180° domain wall of (010) orientation in HfO2 in its polar orthorhombic Pca2_1 structure, with the tetragonal pattern kept and the polar layers in register, at +2% biaxial strain across the polar axis
functional: r2SCAN+rVV10
mean bond length of Hf (inside a domain): 2.163 Å
mean bond length of Hf (at the wall): 2.141 Å
mean bond length of Hf (at the moving wall's transition state): 2.207 Å

180° domain wall of (010) orientation in Hf0.5Zr0.5O2 in its polar orthorhombic Pca2_1 structure, with the tetragonal pattern reversed and the polar layers in register, which is locally Pbca, cations ordered in planes that alternate along c, at -3% biaxial strain across the polar axis
functional: r2SCAN+rVV10
mean bond length of Hf (inside a domain): 2.118 Å
mean bond length of Zr (inside a domain): 2.134 Å
mean bond length of Hf (at the wall): 2.117 Å
mean bond length of Zr (at the wall): 2.132 Å
mean bond length of Hf (at the moving wall's transition state): 2.105 Å
mean bond length of Zr (at the moving wall's transition state): 2.120 Å